DFT results

MgGeP2 (Pna21, #33), (010)-oriented surface, 12.2 Å slab
functional: PET-MAD-S 1.6 (machine-learned potential)
surface energy: 0.71 J m⁻²

BaS2 (Cmmm), (100) surface, 10.8 Å film
functional: DFT (PBE)
surface energy: 0.86 J m⁻²

Ge2N2O (Cmc21, #36), (110)-oriented surface, 9.8 Å slab
functional: DFT-LDA
remark: doubtful: it includes the strain energy of another functional's geometry
surface energy: 1.51 J m⁻²

h-Al2Ti, (010)-oriented surface, 18.2 Å slab
functional: PET-MAD-S 1.6 (machine-learned potential)
surface energy: 1.70 J m⁻²

NbAs2 (C2/m, #12), (100)-oriented surface, 4.0 Å slab
functional: DFT-LDA
surface energy: 1.37 J m⁻²

Ga3AsP2 (Cmc21, #36), (100)-oriented surface, 5.8 Å slab
functional: PET-OMat-S (machine-learned potential)
surface energy: 0.66 J m⁻²

Ga2InSb3 (P3m1, #156), (11-20)-oriented surface, 8.8 Å slab
functional: DFT (PBEsol)
surface energy: 0.47 J m⁻²

AuPdSn2 (P-3m1), (11-20) surface, 4.2 Å film
functional: DFT (PBE)
surface energy: 0.60 J m⁻²

rock salt ZrN, (110)-oriented surface, 8.1 Å slab
functional: DFT (PBE)
surface energy: 2.64 J m⁻²

NbTaO5 (P21/m, #11), (010)-oriented surface, 7.7 Å slab
functional: DFT (PBEsol)
surface energy: 0.69 J m⁻²

bcc Cr, (001)-oriented surface, 12.7 Å slab
functional: r2SCAN meta-GGA
remark: doubtful: it includes the strain energy of another functional's geometry
surface energy: 1.15 J m⁻²
lab value: Cr (bcc, Im-3m): mean surface energy = 2.2 J/m²

RuO2 (P42/mnm), (001) surface, 4.6 Å film
functional: DFT (PBEsol)
surface energy: 2.30 J m⁻²

CuZrSiAs (P4/nmm, #129), (100)-oriented surface, 7.3 Å slab
functional: DFT-LDA
surface energy: 1.94 J m⁻²

Sn4CuAu3 (P-3m1, #164), (10-10)-oriented surface, 11.1 Å slab
functional: DFT (PBEsol)
surface energy: 0.78 J m⁻²

AlGaO3 (R-3, #148), (10-11)-oriented surface, 4.0 Å slab
functional: DFT (PBEsol)
surface energy: 1.28 J m⁻²

In4NP2As (R3m), (11-20) surface, 4.0 Å film
functional: DFT (PBEsol)
surface energy: 0.42 J m⁻²

Al2Ga3PAs4 (R3m, #160), (11-20)-oriented surface, 4.0 Å slab
functional: DFT (PBE)
surface energy: 0.50 J m⁻²

pyrite-type PtP2, (001)-oriented surface, 11.4 Å slab
functional: DFT (PBE)
remark: doubtful: it includes the strain energy of another functional's geometry
surface energy: 1.45 J m⁻²

ZnAuHf4 (C2/m, #12), (100)-oriented surface, 11.4 Å slab
functional: DFT (PBEsol)
surface energy: 2.76 J m⁻²

YScN2 (P4/nmm), (100) surface, 5.0 Å film
functional: PET-MAD-S 1.6+D3(BJ) (machine-learned potential)
surface energy: 3.07 J m⁻²

Cd5SeTe4 (R3m), (010) surface, 6.8 Å film
functional: DFT (PBEsol)
surface energy: 0.30 J m⁻²

c-BP, (110)-oriented surface, 4.8 Å slab
functional: DFT (PBE)
surface energy: 1.98 J m⁻²

SnGeSeTe (R3m, #160), (11-20)-oriented surface, 4.2 Å slab
functional: MACE-MPA-0 (machine-learned potential)
surface energy: 0.16 J m⁻²

SnNi (Pnma, #62), (001)-oriented surface, 8.7 Å slab
functional: DFT (PBEsol)
surface energy: 1.20 J m⁻²

hexagonal Na3Sb, (0001)-oriented surface, 9.5 Å slab
functional: DFT (PBE)
surface energy: 0.26 J m⁻²

CuAl2-type Sn2Fe, (101)-oriented surface, 6.1 Å slab
functional: PET-OMat-S (machine-learned potential)
remark: not the ground state
surface energy: 0.74 J m⁻²

4H-Au (P63/mmc), (0001) surface, 4.8 Å film
functional: SCAN
remark: doubtful: it includes the strain energy of another functional's geometry
surface energy: 0.81 J m⁻²
lab value: Au (Fm-3m): mean surface energy = 1.4 J/m² (solid-vapor)

NaCl-type HfC, (110)-oriented surface, 6.5 Å slab
functional: PET-OMat-S (machine-learned potential)
surface energy: 3.28 J m⁻²
lab value: HfC (phase not stated): mean surface energy = 1.825 J/m² (1773 K, multiphase equilibrium)

Bi2O2Te (I4/mmm), (101) surface, 11.4 Å film
functional: MACE-MPA-0 (machine-learned potential)
surface energy: 0.41 J m⁻²

ordered CdS0.5Te0.5 (R3m, #160), (11-20)-oriented surface, 8.9 Å slab
functional: DFT (PBE)
surface energy: 0.18 J m⁻²

TaNbRu2 (P4/mmm), (110) surface, 6.5 Å film
functional: DFT (PBE)
surface energy: 2.37 J m⁻²

GeSc2SeTe3 (Imm2, #44), (100)-oriented surface, 8.6 Å slab
functional: r2SCAN meta-GGA
remark: doubtful: it includes the strain energy of another functional's geometry
surface energy: 0.25 J m⁻²